Simulation summary

With transition-state theory on HSE06-D3(BJ)//r2SCAN+rVV10, we obtain for tricarbonyl(1,3-cyclohexadiene)ruthenium adsorbed on amorphous Al2O3 with 7.2 OH per nm² (1.11 nm² cell) (remark: not checked against measurements; one patch of a glass that a learned potential made; the slab has a lower form) a Arrhenius activation energy of molecular desorption (250 °C) of 0.88 eV, a log10 of the rate constant of molecular desorption in s⁻¹ (150 °C) of 7.8, a log10 of the rate constant of molecular desorption in s⁻¹ (250 °C) of 9.9, a log10 of the rate constant of molecular desorption in s⁻¹ (350 °C) of 11.2 and a log10 of the rate constant of molecular desorption in s⁻¹ (450 °C) of 12.2. With transition-state theory on optB88-vdW//r2SCAN+rVV10, we obtain for tetrakis(tert-butoxo)hafnium adsorbed on a full inhibitor layer of bis(dimethylamino)dimethylsilane (bound by SiMe2(NMe2)2 + H* → SiC4H12N* + C2H7N; 2.1 per nm²) on a-SiO₂ (4.1 OH/nm²) (surface cell area 1.45 nm²) (remark: not checked against measurements; crowded by its periodic images; one patch of a glass that a learned potential made; the slab has a lower form; with estimated vibrations) a Arrhenius activation energy of molecular desorption (250 °C) of 1.25 eV, a log10 of the rate constant of molecular desorption in s⁻¹ (150 °C) of 6.0, a log10 of the rate constant of molecular desorption in s⁻¹ (250 °C) of 8.8 and a log10 of the rate constant of molecular desorption in s⁻¹ (350 °C) of 10.7. With transition-state theory on r2SCAN+rVV10, we obtain for MoOF4 adsorbed on a full inhibitor layer of acetylacetone (enol) (bound by Hacac → C5H7O2* + ½ H2; 3.3 per nm²), less one molecule per cell, on clean Mo(110) (surface cell area 1.54 nm²) (remark: not checked against measurements; with estimated vibrations) a Arrhenius activation energy of molecular desorption (400 °C) of 3.19 eV, a log10 of the prefactor of molecular desorption in s⁻¹ (400 °C) of 17.2, a log10 of the rate constant of molecular desorption in s⁻¹ (250 °C) of -13.5, a log10 of the rate constant of molecular desorption in s⁻¹ (400 °C) of -6.7 and a log10 of the rate constant of molecular desorption in s⁻¹ (550 °C) of -2.3. Calculations on bis(ethylcyclopentadienyl)ruthenium adsorbed on a-Si₃N₄ surface bearing 4.3 NH₂ groups and 4.3 NH groups per nm² (surface cell area 1.16 nm²) with transition-state theory on optB88-vdW//r2SCAN+rVV10 (remark: not checked against measurements; crowded by its periodic images; one patch of a glass that a learned potential made; the slab has a lower form) yield a Arrhenius activation energy of molecular desorption (250 °C) of 0.97 eV, a log10 of the rate constant of molecular desorption in s⁻¹ (150 °C) of 6.0, a log10 of the rate constant of molecular desorption in s⁻¹ (250 °C) of 8.2, a log10 of the rate constant of molecular desorption in s⁻¹ (350 °C) of 9.7 and a log10 of the rate constant of molecular desorption in s⁻¹ (450 °C) of 10.8.